- non-crystalline La–Sr–O (22.2 at.% La, 22.2 at.% Sr and 55.6 at.% O): r²SCAN (remark: a learned potential made the glass) ε(0) 18.5
- amorphous Al62Si20Ti18 oxide: r²SCAN (remark: a learned potential made the glass) ε(0) 9.57
- non-crystalline La–Nb–Al–O (18.4 at.% La, 11.7 at.% Nb, 5.3 at.% Al and 64.7 at.% O): r2SCAN+rVV10 (remark: a learned potential made the glass) density (d) 5.440 g cm⁻³, tensile modulus 85.1 GPa, average coordination number of the cations 6.33, average distance between bonded atoms 2.267 Å, per-atom formation energy -3.42 eV atom⁻¹
- amorphous Zr53Mg47 oxynitride with 50% N: r2SCAN with HSE06's shift (remark: a learned potential made the glass) theoretical Tauc gap 3.33 eV, refractive index at a wavelength of 633 nm 2.316
- non-crystalline Si–B–O–N (31.2 at.% Si, 8.3 at.% B, 32.1 at.% O and 28.5 at.% N): r2SCAN with HSE06's shift (remark: a learned potential made the glass) theoretical Tauc gap 4.98 eV, refractive index at a wavelength of 633 nm 1.735
- amorphous Fe70Si20P5Zr5: r²SCAN (remark: a learned potential made the glass) density (d) 6.824 g cm⁻³, average coordination number 12.3, average distance between bonded atoms 2.598 Å, per-atom formation energy -0.152 eV atom⁻¹
- non-crystalline Zr–Hf–Nb–O (21.2 at.% Zr, 6.8 at.% Hf, 4.6 at.% Nb and 67.4 at.% O): r2SCAN with HSE06's shift (remark: a learned potential made the glass) theoretical Tauc gap 4.42 eV, refractive index at a wavelength of 633 nm 2.197
- non-crystalline GeTeSe (atomic ratio Ge:Te:Se = 28:23:49): r2SCAN with HSE06's shift (remark: a learned potential made the glass) refractive index at a wavelength of 1550 nm 2.868
- a-WMo (atomic ratio W:Mo = 59:41): r²SCAN (remark: a learned potential made the glass) density (d) 15.04 g cm⁻³, average coordination number 12.9, average distance between bonded atoms 2.888 Å, per-atom formation energy 0.374 eV atom⁻¹
- amorphous N52Si48 at 3.041 g/cm³: r2SCAN with HSE06's shift (remark: a learned potential made the glass; this method failed a lab check: refractive index) refractive index at a wavelength of 633 nm 2.408
- non-crystalline Ta–Zr–O (20.6 at.% Ta, 9.3 at.% Zr and 70.1 at.% O): r2SCAN+rVV10 (remark: a learned potential made the glass) density (d) 7.029 g cm⁻³, tensile modulus 113 GPa, average coordination number of the cations 5.94, average distance between bonded atoms 2.019 Å, per-atom formation energy -3.20 eV atom⁻¹
- amorphous Si59Sr24B17 oxynitride with 54% N: r2SCAN+rVV10 (remark: a learned potential made the glass) average distance between bonded atoms 2.047 Å, per-atom formation energy -1.99 eV atom⁻¹